reaction of SiBr4 with SiH2Cl2 to form SiHCl2SiBr3 and HBr in the gas phase
functional: ωB97X-D3(BJ)
Si-Br distance (reacting bond in the first reactant): 2.18 Å
Si-Br Mayer bond order (reacting bond in the first reactant): 1.26
Hirshfeld charge on the Si in the first reactant: 0.25 e
H-Si distance (reacting bond in the second reactant): 1.47 Å
H-Si Mayer bond order (reacting bond in the second reactant): 0.94